First-principles data

When ScCoNiSn (space group F-43m) is calculated with the study of a magnetic slab (r2SCAN), the m_surf − m_bulk for the most magnetic element is -0.01 μB.